Calculated properties

monoclinic Mo15Si2Sb10 (Cm), middle pair by r²SCAN -> lattice parameter a 14.22 Å, unit-cell edge length b 10.15 Å, unit-cell edge length c 10.06 Å, shortest Si···Si pair distance d_min 3.947 Å
orthorhombic Ga4P2AsSb (P222_1), nitrogen substitutional on phosphorus (site 1 of 2), 1 in 8 by r²SCAN -> lattice parameter a 5.639 Å, unit-cell edge length b 11.17 Å, unit-cell edge length c 5.621 Å, mean distance between the dopant and its 4 nearest neighbours 2.069 Å, change in average atomic volume -3.108 %